Simulation summary

According to HSE06, the (110) surface of WCo5Al4 (space group P4/mmm) (7.8 Å film) (remark: doubtful: it includes the strain energy of another functional's geometry) has a surface energy per unit area of 2.75 J m-2.
At the vdW-DF3-opt1 level, TlAg₃Al₂F₁₀ (space group #25) shows a volume per atom of 15.0 Å3/atom.
At the BLYP level, the (001) surface of Al2O3 (space group P21/c) (10.1 Å film) shows a conduction band minimum below the vacuum level of 4.52 eV. In experiments on Al2O3 (phase not stated), the electron affinity is 1 eV.
At the HSE06 level, the (0 1 0) TiVO₄ surface (space group #44) (thickness t = 5.6 Å) shows an ionization energy of 6.18 eV.
According to HSE06, LaScZn₂ (space group #123) (remark: doubtful: it includes the strain energy of another functional's geometry) has an E_f of -0.33 eV/atom.
According to BEEF-vdW, Br substituting for Se (BrSe) (site 2 of 4) in AgBSe₂ (space group #1) (substituted fraction x = 1/16) has a calculated maximum gap around the Fermi energy of 0.440 eV and a calculated gap between the highest occupied and lowest unoccupied levels of 0.000 eV.
According to PBEsol, Fe₂Pd₄SeS₃ (space group #8) has a density of 8.358 g/cc, a mean NN distance of 2.255 Å, a length of lattice vector a of 11.52 Å, a b of 4.952 Å, a unit cell dimension c of 5.688 Å and a conventional unit cell angle β of 119.3 degrees.
According to HSEsol, S substituting for I (next to 2 Ca and 1 Sr) in a sheet of Sr2CaI6 (1 in 18) has an ionization energy of 7.24 eV.
According to HSE06, the (10-10) AuAlS₂ surface (space group #166) (thickness t = 10.2 Å) has a conduction band minimum below the vacuum level of 5.88 eV.
At the OFR2 level, Sr substituting for La (SrLa) in orthorhombic LaTiO₃ (substituted fraction x = 1/8) shows a near-Fermi-level density of states (DOS, window half-width ≈ 0.4 eV) of 0.453 states/eV per atom.
According to HSE06+D3(BJ), Se substituting for S (SeS) (site 1 of 4) in WMo₂SnS₈ (space group #187) (substituted fraction x = 1/24) has a calculated maximum gap around the Fermi energy of 0.480 eV and a calculated gap between the highest occupied and lowest unoccupied levels of 0.480 eV.
According to r2SCAN, the (1 0 0) Ag₅Cu₂ surface (space group #12) (thickness t = 4.7 Å) has a mean NN distance of 2.608 Å, a separation of the film's two opposite outermost atomic planes of 3.887 Å and a shortest interatomic contact of 2.451 Å.
According to B1WC, a neutral Sb-on-P antisite defect (SbP) (site 3 of 3) in Al₂B₂P₃Sb (space group #160) (cell size N_atoms = 32) has a calculated maximum gap around the Fermi energy of 1.294 eV and a calculated gap between the highest occupied and lowest unoccupied levels of 1.294 eV.
At the optB88-vdW level, the (11-20) HfZr₂NbN₄ surface (space group #166) (thickness t = 4.8 Å) shows a near-Fermi-level density of states (DOS, window half-width ≈ 0.2 eV) of 0.664 states/eV per atom.
According to HSE06, neutral interstitial I (Iᵢ) in KICl₂ (space group #166) (cell size N_atoms = 28) has a calculated maximum gap around the Fermi energy of 1.407 eV, a calculated gap between the highest occupied and lowest unoccupied levels of 1.407 eV, a total magnetization of the cell of 1 μB and a max. atomic spin moment m_s of 0.521 μB.
At the PBEsol level, SnZnGe₂O₆ (space group #15) shows a shortest interatomic contact of 1.734 Å.
According to r2SCAN, the (11-20) Hf₂ZrNbN₄ surface (space group #166) (thickness t = 6.3 Å) has a mean NN distance of 2.129 Å, a separation of the film's two opposite outermost atomic planes of 4.941 Å and a shortest interatomic contact of 2.090 Å.
At the PBEsol level, the (1 0 0) TaMnPt₂ surface (space group #139) (thickness t = 3.9 Å) shows a workfunction of 4.80 eV.
At the r²SCAN+SOC level, Sn substituting for Ti (SnTi) (3-fold site) in Ti₈C₅ (space group #166) (substituted fraction x = 1/16) shows a near-Fermi-level density of states (DOS, window half-width ≈ 0.4 eV) of 0.448 states/eV per atom.
According to vdW-DF-cx, Ni2B2ClF9 (space group P1) (middle pair) (remark: not the ground state; doubtful: it includes the strain energy of another functional's geometry) has a pair binding energy (negative = bound) of -0.204 eV.
According to r2SCAN, V₄HfTiO₁₀ (space group #38) has a max. atomic spin moment m_s of 1.607 μB.
According to rVV10, a sheet of NaAlP2Se6 (space group C2) (1 layer) has a conduction band minimum below the vacuum level of 4.23 eV.
At the SG4 level, the (1 1 0) ScNi₅Al₄ surface (space group #123) (thickness t = 4.1 Å) (remark: doubtful) shows a near-Fermi-level density of states (DOS, window half-width ≈ 0.2 eV) of 0.574 states/eV per atom.
According to PBEsol, the (100) surface of SmScGe (space group I4/mmm) (4.3 Å film) has a near-Fermi-level density of states (DOS, window half-width ≈ 0.2 eV) of 3.740 states/eV per atom, a spin polarization near the Fermi level of 87.65 % and a max. atomic spin moment m_s of 5.720 μB.
At the r2SCAN level, Ti₃TaC (space group #12) shows a length of lattice vector a of 9.684 Å, a b of 4.246 Å and a unit cell dimension c of 8.157 Å.
At the vdW-DF2 level, Ni₆InSn (space group #187) shows a near-Fermi-level density of states (DOS, window half-width ≈ 0.4 eV) of 1.068 states/eV per atom.
According to r2SCAN, In substituting for Al (InAl) in Sc₂Al (space group #194) (8.33% In doping) has a length of lattice vector a of 4.904 Å, a unit cell dimension c of 6.179 Å, an average nearest-neighbor distance at the 11-coordinate dopant site of 3.136 Å and a ΔV_atom/V_atom of 0.703 %.
According to r2SCAN, Zr₄ZnO₂ (space group #11) has a near-Fermi-level density of states (DOS, window half-width ≈ 0.4 eV) of 0.465 states/eV per atom.
At the LDA level, Ru₆CoRhAl₈ (space group #65) (remark: doubtful: it includes the strain energy of another functional's geometry) shows a mixing enthalpy with respect to I4/mmm Ru₃CoAl₄ and I4/mmm Ru₃RhAl₄ of 1.036 meV atom⁻¹.
At the r2SCAN level, Zr₃C₂ (space group #71) shows a near-Fermi-level density of states (DOS, window half-width ≈ 0.4 eV) of 0.436 states/eV per atom, a polycrystalline shear modulus in the Voigt-Reuss-Hill approximation of 111.8 GPa, a Young's modulus E in the Hill approximation of 273.6 GPa, a Poisson's ratio from the Hill-averaged bulk and shear moduli of 0.224, a longitudinal sound speed in the polycrystalline material of 7.071 km s⁻¹ and a shear sound speed (polycrystalline) of 4.217 km s⁻¹.
At the HSE12 level, the (10-10) LaZrPd₂Sb₂ surface (space group #164) (thickness t = 7.9 Å) shows a calculated bandgap energy of 0.00 eV.
At the HSE06 level, Cs3BAs2 (space group C2/c) shows a calculated bandgap energy of 2.19 eV. Measurements on Cs3BAs2 (monoclinic) find a band gap of 1.8 eV (single crystal).